Simulation summary

Task: estimate the hybrid DFT (HSE06) result for MoSiZr [P-62m, #189] (remark: doubtful: it includes the strain energy of another functional's geometry).
Answer: energy of formation -0.69 eV/atom